Calculated properties

Formula & System & Method & dNN(O–Zn) at q = 0 [Å] & dNN(O–Zn) at q = -2 [Å] \\
\hline
cubic zinc telluride & Oᵢ & HSE06 & 1.88 & 2.01 \\